Computed values

Within DFT (PBE), MgPbSSe in R3m (-2.4% biaxial strain in the (11-20) plane, other dimensions held) is found to have an average nearest-neighbor distance of 2.721 Å, a distance from selenium to the closest atom in its first coordination shell of 2.724 Å and a longest Se bond length in the first coordination shell of 3.004 Å.
Within DFT (PBE), HfFe5Sn2Ge2 in Cm (+3% biaxial strain in the (100) plane, other dimensions held) is found to have an average nearest-neighbor distance of 2.588 Å, a distance from germanium to the closest atom in its first coordination shell of 2.573 Å and a longest Ge bond length in the first coordination shell of 3.139 Å.
An isolated sheet of C (under an in-plane biaxial strain of -1.5%) was studied in DFT (PBEsol), where its average nearest-neighbor distance equals 1.399 Å, its geometric thickness (center to center of the outermost atoms) equals 0.000 Å, its distance from carbon to the closest atom in its first coordination shell equals 1.399 Å and its longest C bond length in the first coordination shell equals 1.399 Å.
ReO3-type WO3 ((001)-plane biaxial strain: +1%, cell clamped out of plane) was studied in DFT (PBEsol), where its average nearest-neighbor distance equals 1.910 Å, its distance from tungsten to the closest atom in its first coordination shell equals 1.901 Å and its longest W bond length in the first coordination shell equals 1.920 Å.
Within DFT (r2SCAN), TiW2HfO8 in No. 10 ((001)-plane biaxial strain: +2.4%, cell clamped out of plane) is found to have an average nearest-neighbor distance of 2.014 Å, a distance from tungsten to the closest atom in its first coordination shell of 1.923 Å and a longest W bond length in the first coordination shell of 2.095 Å.
Within DFT (PBEsol), Zr4Hf2CB5 in No. 156 (-3% [0001] uniaxial strain, lateral dimensions fixed) is found to have an average nearest-neighbor distance of 2.361 Å, a distance from hafnium to the closest atom in its first coordination shell of 2.314 Å and a longest Hf bond length in the first coordination shell of 2.416 Å.
In3Sb3Se4Te5 in No. 1 (cell parameters taken from Bi3Sb3Se4Te5) was studied in PBE+D3(BJ), where its average nearest-neighbor distance equals 2.876 Å and its average In-site bond length (6 nearest neighbors) equals 2.958 Å.
Y2Se3 in No. 166 (cell parameters taken from Bi2Se3) was studied in PBE+D3(BJ), where its average nearest-neighbor distance equals 2.804 Å and its average Y-site bond length (6 nearest neighbors) equals 2.885 Å.
An isolated sheet of TiSTe (under an in-plane biaxial strain of +1%) was studied in DFT (PBEsol), where its average nearest-neighbor distance equals 2.516 Å, its geometric thickness (center to center of the outermost atoms) equals 3.087 Å, its distance from tellurium to the closest atom in its first coordination shell equals 2.784 Å and its longest Te bond length in the first coordination shell equals 2.784 Å.
Cu6TeSe5 in P3m1 (+2% biaxial strain in the (0001) plane, other dimensions held) was studied in DFT (PBE), where its average nearest-neighbor distance equals 2.443 Å, its distance from copper to the closest atom in its first coordination shell equals 2.384 Å and its longest Cu bond length in the first coordination shell equals 2.556 Å.
Within DFT-LDA, MnCuP in Pnma (on the lattice of MnNiP) is found to have an average nearest-neighbor distance of 2.164 Å and an average Cu-site bond length (12 nearest neighbors) of 2.468 Å.
Within DFT (PBEsol), KLuTe2 in No. 140 (cell parameters taken from LuTlTe2) is found to have an average nearest-neighbor distance of 3.062 Å and an average K-site bond length (14 nearest neighbors) of 3.756 Å.